Simulation summary

crystal; case; functional; remark; S IAO charge (ground state) [e]
Si4O5N2/Si(001); "added S atom (bonded to 2 Si at 2.10 to 2.12 Å with an angle of 95°; 4.0 Å into the amorphous Si4O5N2 from the interface) at an N dangling bond (backed by two Si) with S in place of the N (charge 0; 4.0 Å into the amorphous Si4O5N2 from the interface) in a stack"; DFT-HSE06; one small model of the interface; -0.43